{"compound": "6H-SiC", "system": "ε_[0001] = +0.8%, uniaxial", "method": "MEAM (force field)", "ΔE vs. the undeformed cell [meV/atom]": 0.995, "uniaxial tensile stress (negative in compression) [GPa]": 3.833}
{"compound": "Mg2ZnO3", "space_group": "I4/mmm", "system": "+0.75% biaxial strain in the (001) plane", "method": "rigid-ion Morse (force field)", "ΔE vs. the undeformed cell [meV/atom]": 1.046, "half-trace of the in-plane stress tensor (compression negative) [GPa]": 2.340}